{"compound": "rock-salt ZrN", "space_group": "Fm-3m", "system": "(110)-oriented surface, 6.5 Å thin film", "method": "GGA-PBEsol", "remark": "doubtful: it includes the strain energy of another functional's geometry", "surface energy per unit area [J/m²]": 2.92}
{"compound": "Nb", "space_group": "Im-3m", "system": "(111)-oriented surface, 7.6 Å thin film", "experiment": "Nb (Im-3m): mean surface energy 2.1 J/m² (high temperature, near melting point)", "method": "EAM (force field)", "surface energy per unit area [J/m²]": 2.47}